With r2SCAN+rVV10, we obtain for a top Ga atom (originally bonded to 3 F and 2 O) carrying 3 OH (the surface has 3 F fewer) on fluorinated β-Ga2O3(010), θ(F) = 11.6 nm⁻² (surface unit cell of 1.37 nm²) (remark: a state may be metastable; the surface is metastable, as it has a lower form) a Bader charge of the Ga atom of 2.01 e, a Q_Bader(ligands, total) of -1.90 e, a displacement of the Ga atom toward the vacuum of 0.02 angstrom, a length of the shortest bond between Ga and a surface atom of 1.85 angstrom and a Nb(Ga–surface), remaining of 2.